Calculated properties

Calculations on Na3TaSb2O9 (P-3m1) with DFT-LDA (remark: doubtful: the cell and its end members may not have kept one structure) yield an excess enthalpy over a mechanical mixture of Pm-3m NaTaO3 and Pm-3m NaSbO3 of -31.03 meV per atom.
Calculations on rhombohedral Al2CdSc4Mg (R-3m, no. 166) with GGA-PBE yield a DOS near EF (about ±0.4 eV) of 0.674 states/eV per atom.
With PBE+rVV10L, we obtain for a freestanding sheet of rhombohedral BiSnSbTe4 (R3m, no. 160) (1 layer) a cleavage energy of 0.3 J/m2.
With GGA-PBEsol, we obtain for triclinic Si2AsP3O14 (P1, no. 1) a formation energy per atom of -2.2 eV per atom.
With GGA-PBE, we obtain for the point defect v(Nb)[0] in trigonal NbTaCN (P3m1, no. 156) (36-atom cell, from the pure elements) (remark: doubtful: it includes the strain energy of another functional's geometry) a formation enthalpy of 3.9 eV.
Calculations on orthorhombic AlGaIn2Sb3As (Pmm2, no. 25) with PET-OMat-S (machine-learned potential) yield a formation energy per atom of -0.1 eV per atom.
Calculations on a (11-20) thin film of calcium disilicide (about 8 Å thick) with GGA-PBE yield a vacuum work function of 3.8 eV.
With GGA-PBE, we obtain for monoclinic NbTaSc2O8 (C2, no. 5) an effective mass of electrons of 2.38 mₑ.